Computed values

formula; symmetry; system; theory; remark; result
Rh6SrGe3Si; #187; -; DFT-r2SCAN; -; DOS within ~0.4 eV of EF 0.383 states/eV per atom
PtK2C6N6; #162; point defect B_{C}, 1-in-18 replacement; WC; -; "net spin magnetization integrated over the cell 1 Bohr magnetons; largest local spin magnetic moment μ_spin 0.723 Bohr magnetons"
ordered Ba0.5Sr0.5Mg2; #216; point defect V_{Sr}^×, 24 atoms per supercell, pure elements as reference; vdW-DF-cx; doubtful: it includes the strain energy of another functional's geometry; formation energy 2.26 eV
(10-10)-oriented CaCsI3 surface; #167; 5.0 Å thin film; DFT-r2SCAN; -; surface energy 0.17 J m-2